Simulation summary

Compound	System	Functional	Remark	Result
amorphous In-Ga-Zn oxide (In:Ga:Zn = 1:1:4)	Zn atom (bonded to 4 O at 1.90 to 2.13 Å), defect-free, quenched sample 5	LAK on r²SCAN geometries	such values missed their lab check; a learned potential made the glass	⁶⁷Zn quadrupole coupling constant (C_Q) 47.1 MHz
amorphous Ga-Zn-O with Ga:Zn = 1:2	Zn atom (with a share of the trapped electrons; neighbours O at 1.94 and 1.97 Å; nearest metal Zn at 2.37 Å; 2.89 Å from the defect) at interstitial H (charge -1; as a hydroxyl; nearest metals Ga at 2.4 Å, Zn at 2.4 Å, Zn at 2.5 Å, Zn at 2.6 Å and Zn at 2.7 Å)	DFT (r2SCAN)	such values missed their lab check; a learned potential made the glass; metals trap two of the electrons, and in HSE06 such forms are almost never as stable as charge +1	⁶⁷Zn quadrupole coupling constant (C_Q) 43.5 MHz; asymmetry parameter η of the electric field gradient tensor 0.45